DFT results

With GGA-PBEsol, we obtain for the band of the symmetric C-H stretch of CH3 bonded to Si (9 modes per cell) on amorphous SiO2 with 2.1 OSiMe3/nm² and 2.1 OH/nm² (cell area 1.5 nm²) (remark: not checked against measurements; one small patch, and a learned potential made the glass) an infrared intensity (per cell, field normal to the surface) of 10 km/mol.
With rev-vdW-DF2, we obtain for the band of the wag of SiH2 bonded to I and N (one mode per cell) at the reacting site after the step N-H* + SiH2I2 → N-SiH2I* + HI on (0001) face of beta-Si3N4 carrying 6.0 NH2 sites and 6.0 NH sites per nm² (cell area 1.5 nm²) (remark: not checked against measurements; the product may have lower forms) an infrared intensity (per cell, field normal to the surface) of 27 km/mol.
With rev-vdW-DF2, we obtain for the band of the scissor of SiH2 bonded to two Ge (one mode per cell) at the reacting site after the step SiH2(g) → SiH2* (at neighbouring atoms of two dimers in one row (bare Ge and bare Ge)) on clean (2 × 1) Si(001) surface (cell area 2.4 nm²) (remark: not checked against measurements; the product may have lower forms) an infrared intensity (per cell, field normal to the surface) of 47 km/mol.
Calculations on the band of the rock of CH3 bonded to Si (mixed with the antisymmetric Si-C stretch of CH3 bonded to Si; the 3rd highest in wavenumber of 3 such; 3 modes per cell) at the reacting site after the step SiMe3(NMe2) → SiMe3* + NMe2* on bare monoclinic HfO2(-111) (1.3 nm² cell) with GGA-PBEsol (remark: not checked against measurements; the product may have lower forms; rough, from few k-points) yield an infrared intensity (per cell, summed over both in-plane directions) of 5.4 km/mol.
Calculations on the band of the skeletal bend at Hf bonded to three N and O (mixed with the motion of the slab's own bonds; Hf-O stretch of O bonded to Ge and Hf; one mode per cell) at the reacting site after the step O-H* + Hf(NEtMe)4 → O-Hf(NEtMe)3* + HNEtMe on Ge(100)-(2×1), with one OH and one H on each dimer, and every OH on the same side of the row (1.3 nm² cell) with GGA-PBEsol (remark: not checked against measurements; the product may have lower forms; rough, from few k-points) yield an infrared intensity (per cell, summed over both in-plane directions) of 18 km/mol.
Calculations on the band of the rock of CH3 bonded to N (the 2nd highest in wavenumber of 3 such; one mode per cell) at the reacting site after the step SiMe3(NMe2) → SiMe3* + NMe2* on α-Al2O3(0001) surface without adsorbates (cell area 1.4 nm²) with r2SCAN+rVV10 (remark: not checked against measurements; the product may have lower forms) yield an infrared intensity (per cell, field normal to the surface) of 4.0 km/mol.